Calculated properties

formula	case	theory	remark	segregation energy from a substitutional site in bulk Ru (negative if bound) [eV]
Mn at the (11-21)[1-100] symmetric tilt grain boundary in hcp Ru	substituting for Ru on the boundary plane, one solute atom per 0.84 nm²	r²SCAN	this method missed its lab check	-0.31